Task: estimate the r²SCAN+U result for Fr2NaMo3F12 in R-3m.
Answer: Bader volume averaged over Fr sites 45.1 Å3, Bader volume averaged over Na sites 8.0 Å3, Bader volume averaged over Mo sites 13.0 Å3 and Bader volume averaged over F sites 16.3 Å3

Q: What does r²SCAN+rVV10 give for AsP3 in R3m?
A: The minimum P–P interatomic distance is 2.28 Å and the minimum As–P interatomic distance is 2.34 Å.

Q: What does r²SCAN+U give for Mn3B7O13Br in F-43c?
A: The Bader volume averaged over Mn sites is 11.4 Å3, the Bader volume averaged over B sites is 1.2 Å3, the Bader volume averaged over O sites is 12.0 Å3 and the Bader volume averaged over Br sites is 32.9 Å3.

Task: estimate the r²SCAN result for Hf5Ir6Zn in Immm.
Answer: plasma frequency 4.60 eV, Fermi velocity vF (rms) 5.78 ×10⁵ m/s, resistivity–mean free path product (ρλ) 14.3 ×10⁻¹⁶ Ω m², minimum plasma frequency 2.44 eV, maximum Drude plasma frequency 7.18 eV and product of resistivity and electron mean free path along the most favourable axis 6.07 ×10⁻¹⁶ Ω m²

Task: estimate the r²SCAN result for SrHf(AsO4)2 in C2/m.
Answer: mean atomic volume 14.8 Å³ per atom

Q: What does r²SCAN give for BaZnIn2Sn in I4mm?
A: The bulk elastic modulus is 44 GPa.

Q: What does r²SCAN give for ScMg2Pt3 in P4/mmm?
A: The Sc-3d N(EF) per eV per Sc atom is 0.37 and the Pt-5d N(EF) per eV per Pt atom is 0.13.

Task: estimate the r²SCAN+rVV10 result for Rb3InOS2 in C2/m.
Answer: m*h (6° off [101]) 2.4 m0, mh* along b 13 m0 and m*h (18° off [10−1]) 14 m0